[MS1] Nb3In (Pm-3n), +1.5% uniaxial strain along [110]: density of states N(E) averaged over approximately EF ± 0.2 eV = 1.375 states/eV per atom